First-principles data

When HCl adsorbed on Al/Ni-terminated NiAl(110) precovered with 8.5 Cl per nm² (0.94 nm² cell) is calculated with rev-vdW-DF2, the adsorbate Cl–H bond length is 1.30 angstrom.
When HCl adsorbed on the Si-terminated Mo3Si(110) surface is calculated with rev-vdW-DF2, the adsorbate Cl–H bond length is 1.32 angstrom.